Simulation summary

At the r2SCAN+rVV10 level, the ligand transfer F* + HI → I* + HF, which hands I to a top Zn atom (originally bonded to 4 F and 1 O) on fluorinated wurtzite ZnO (10-10) surface with an F coverage of 11.9 nm⁻² (1.34 nm² cell) (remark: the surface is metastable, as it has a lower form) shows a ΔE_ZPE for the barrier measured from the adsorbed state of -0.03 eV, a zero-point correction to the apparent activation barrier, measured from the separated reactants of 0.02 eV, a zero-point energy correction to the pre-reaction adsorption energy of 0.05 eV and a change in zero-point energy from the separated reactants to the separated products of 0.07 eV. At the r2SCAN+rVV10 level, the etch step (*GeF)(*Si)2SiF + HF(g) → (*GeF)(*Si)SiF2 + *SiH (HF breaking the Si-Si back bond) on Si0.5Ge0.5(100)-(2×1), with one F on each dimer atom (at the Si that starts bonded to F at 1.60, Si at 2.35, Si at 2.36 and Ge at 2.47 Å, whose 2.36 Å bond breaks, 1.22 nm² cell) (remark: one random arrangement of the alloy) shows a zero-point vibrational energy (ZPVE) correction to the barrier height from the adsorbed state of -0.11 eV, a ZPE(TS) − ZPE(separated reactants) of -0.03 eV, a ZPE correction to E_ads (before reaction) of 0.07 eV and a ΔZPE of reaction, from isolated reactants to product of 0.02 eV. According to r2SCAN+rVV10, the etch step (*Si)SiBr3 → *SiBr + SiBr2(g) (SiBr2 leaving; once the site has reacted with 2 HBr) on dimerized Si(100)-(2×1) with one terminal Si-H bond per dimer atom (1.18 nm² cell) (remark: the saddle may be that of another motion) has a zero-point correction to the activation barrier of -0.03 eV. According to r2SCAN+rVV10, the reaction PH3(g) → PH2* + H* (dissociative adsorption; PH2 goes to the Ga atom and H to the As atom) at two bonded surface atoms (bare Ga and bare As) on clean (110) surface of In0.5Ga0.5As (1.46 nm² cell) (remark: one random arrangement of the alloy) has a ZPE(TS) − ZPE(adsorbed state) of -0.12 eV, a ΔZPE of the transition state relative to the separated reactants of -0.04 eV, a ΔZPE_ads before reaction of 0.07 eV and a ΔZPE of reaction (separated reactants → product) of 0.02 eV. At the r2SCAN+rVV10 level, the reaction O-Si(nPr)(OMe)2* + H2O + H2O → O-Si(nPr)(OH)(OMe)* + MeOH + H2O (co-reactant's ligand exchange; following O-H* + Si(nPr)(OMe)3 → O-Si(nPr)(OMe)2* + MeOH; the grafted Si is bonded to one O of the surface) on hydroxylated α-cristobalite SiO2(101) with 4.9 single silanols per nm² (1.63 nm² cell) shows a ZPE(TS) − ZPE(adsorbed state) of 0.01 eV, a ΔZPE of the transition state relative to the separated reactants of 0.23 eV, a zero-point correction to the co-adsorption energy of both molecules before reaction of 0.22 eV and a zero-point correction to ΔE_rxn, from the separated reactants to the separated products of 0.05 eV. According to r2SCAN+rVV10, the etch step CH2F2(g) → CH2F (on 1 N) + F (on 1 Ga) (CH2F2 breaking its C-F bond) on bare GaN(10-10) (0.99 nm² cell) has a zero-point vibrational energy (ZPVE) correction to the barrier height from the adsorbed state of -0.08 eV, a ZPE(TS) − ZPE(separated reactants) of -0.04 eV, a ZPE correction to E_ads (before reaction) of 0.04 eV and a ΔZPE of reaction, from isolated reactants to product of 0.04 eV. According to r2SCAN+rVV10, the reaction Cl* + H* → HCl(g) (recombinative desorption) at neighbouring atoms of two dimers in one row (Si-Cl and Si-H) on H-precovered Si(001)-(2×1), reaction site excepted, with one P atom in the subsurface directly under the site (2.36 nm² cell) has a zero-point correction to the activation barrier of -0.09 eV and a zero-point correction to ΔE_rxn, to the separated products of -0.08 eV. At the r2SCAN+rVV10 level, the etch step CH3F(g) → CH3 (on 1 O) + F (on 2 Sr) (CH3F breaking its C-F bond) on bare tetragonal SrTiO3(001), SrO-ended (1.21 nm² cell) shows a ΔE_ZPE for the barrier measured from the adsorbed state of -0.07 eV, a zero-point correction to the apparent activation barrier, measured from the separated reactants of -0.03 eV, a zero-point energy correction to the pre-reaction adsorption energy of 0.04 eV and a ΔZPE of reaction (separated reactants → product) of 0.02 eV. According to r2SCAN+rVV10, the reaction GeH4(g) + Cl* → H* + GeH3Cl(g) (exchange with a surface group; the two bonds swap partners) at a surface Ge atom on Cl-covered Ge(001)-2×1 (2.56 nm² cell) has a ZPE(TS) − ZPE(adsorbed state) of -0.03 eV, a ΔZPE of the transition state relative to the separated reactants of 0.00 eV, a ΔZPE_ads before reaction of 0.03 eV and a zero-point correction to ΔE_rxn, from the separated reactants to the separated products of 0.02 eV. According to r2SCAN+rVV10, the reaction H* + H* → H2(g) (recombinative desorption) at the two atoms of one dimer (Ge-H and Ge-H) on Ge0.875Sn0.125(001) 2×1, H-covered, strained to Ge, −1.9% (2.56 nm² cell) (remark: one random arrangement of the alloy) has a zero-point correction to the activation barrier of -0.12 eV and a zero-point correction to ΔE_rxn, to the separated products of -0.13 eV. According to r2SCAN+rVV10, the reaction SiH3CH3(g) → SiH2CH3* + H* (dissociative adsorption) at the two atoms of one dimer (bare Si and bare Si) on clean Si(001)-2×1 with a single Sn atom at the nearest non-bonded equivalent surface site (2.36 nm² cell) has a ZPE(TS) − ZPE(adsorbed state) of -0.01 eV, a ΔZPE of the transition state relative to the separated reactants of 0.01 eV, a ΔZPE_ads before reaction of 0.02 eV and a ΔZPE of reaction (separated reactants → product) of 0.04 eV. At the r2SCAN+rVV10 level, the reaction Cl* + H* → HCl(g) (recombinative desorption) at the two atoms of one dimer (Ge-Cl and Ge-H) on otherwise clean Si0.75Ge0.25(001)-(2×1) coherently strained to Si (−1.0% strain) (2.36 nm² cell) (remark: one random arrangement of the alloy) shows a zero-point correction to the activation barrier of -0.08 eV and a zero-point correction to ΔE_rxn, to the separated products of -0.06 eV.